DFT results

Within r²SCAN, the (100) surface of BaPt2Ga2 (space group P21/c) (ending in Ga over Pt and Ba) is found to have an outer atoms move out from slab middle (Ga) of 0.11 Å.

In_Cd in CdCu2SiTe2S2 (space group Fmm2) was studied in r2SCAN with HSE06 band edges, where its emission width at 300 K (hole capture at charge 0) equals 0.34 eV.